Computed values

a free-standing (110) film of 6 cation layers cut from rutile (P42/mnm) TiO2, 2×1 cell, bare, doped with 1 Al for Ti and 1 F for O per 38 Å² cell, dopants in the second cation layer / one-shot HSE06 on r2SCAN+rVV10 orbitals and geometries (remark: not checked against measurements) / solution energy (taking up corundum and HF and giving off rutile TiO2 and H2O) -0.510 eV per Al